When a single Ir adatom at a B step (with a triangular microfacet) of Mg(0001) is calculated with r2SCAN+rVV10 (remark: this method missed its lab check on metal adatoms; one such structure, met by chance), the ΔE_ads relative to the free atom, after incorporation into or rearrangement of the surface is -7.938 eV. When a single N adatom on bare InAs(110) is calculated with r2SCAN+rVV10 (remark: not checked against measurements; one such structure, met by chance), the ΔE_ads relative to the free atom, after incorporation into or rearrangement of the surface is -2.784 eV.